Simulation summary

With ωB97M-V//r2SCAN+rVV10, we obtain for the etch step (*Br)(*SH)2ZnBr → the surface without it + ZnBr2(g) (ZnBr2 leaving; once the site has reacted with 2 HBr) on bare zinc-blende ZnS(110) (1.22 nm² cell) (remark: not checked against measurements; no saddle was found) an energy barrier of 1.16 eV.
With HSE06-D3(BJ)//r2SCAN+rVV10, we obtain for the reaction P(SiH3)3(g) + Cl* → P(SiH3)2* + SiH3Cl(g) (exchange with a surface group; the two bonds swap partners) at a surface Sn atom next to Ge on Cl-terminated Ge(001)-(2×1) (2.56 nm² cell) (remark: not checked against measurements) an activation energy with respect to the adsorbed reactant of 0.72 eV, a transition state energy with respect to the isolated reactants of -0.06 eV, a barrier for the back reaction of the adsorbed products of 0.72 eV and an overall kinetic barrier for reaction and desorption (largest cumulative climb between any state and a later one) of 0.72 eV.
With r2SCAN+rVV10, we obtain for the etch step (*As)2(*AsF)GaF → the surface without it + GaF(g) (GaF leaving; once the site has reacted with 1 F2) on bare GaAs(110) (1.35 nm² cell) (remark: not checked against measurements; a spin crossing wasn't calculated; a structure isn't fully relaxed; it's only for a move to another site; the saddle may be that of another motion) a reaction barrier of 2.51 eV and a transition-state energy relative to the adsorbed products of 0.96 eV.
Calculations on the etch step (*N)2SiCl2 + HF(g) → (*N)SiCl2F + *NH (HF breaking the Si-N back bond; once the site has reacted with 1 HCl; the site also has a dative bond to *NH2) on β-Si3N4(0001) with 6.0 Cl and 6.0 NH per nm² (1.50 nm² cell) with r2SCAN+rVV10 (remark: this method missed its lab check on barriers; a barrierless path may exist; includes the relief of any strain from the step before) yield a reaction barrier measured from the adsorbed initial state of 0.38 eV, a barrier height relative to the separated reactants of 0.43 eV and an overall Ea (max. rise from any state to a later state) of 0.43 eV.